Calculated properties

| Compound | System | Functional | Remark | Isotropic ²⁷Al hyperfine coupling a [MHz] | Axial ²⁷Al hyperfine coupling b (A∥ = a + 2b) [MHz] |
|---|---|---|---|---|---|
| wurtzite AlN | N vacancy defect paired with a Ge dopant on an Al site, charge -1, spin 1/2, about Cs symmetry, nucleus: Al with 3 N at 1.92 to 1.96 Å, 2.77 Å from the atom with the most spin, mean of 2 alike | DD-PBE0 on HSE06 geometries | this charge is never the stable one; the isotropic part lacks core polarization | 312 | 17.9 |
| theta-Al₂O₃ | H interstitial defect paired with a F dopant on an O site, charge -1, spin 1/2, on the O site with 3 Al at a mean 1.83 Å, about C1 symmetry, nucleus: Al with 3 O at 1.76 to 1.80 Å and 1 F at 1.93 Å, with the most spin | PBEsol on HSE06 geometries | this charge is never the stable one; the isotropic part lacks core polarization | 613 | 23.3 |